Simulation summary

Within LDA, HfO₂ in the monoclinic P21/c phase (lattice-matched to the polar phase's (111) plane under +3% biaxial strain, in its own preferred orientation by energy) (remark: not checked against measurements) is found to have a relative energy with respect to the ferroelectric Pca2_1 film of -56.9 meV per formula unit.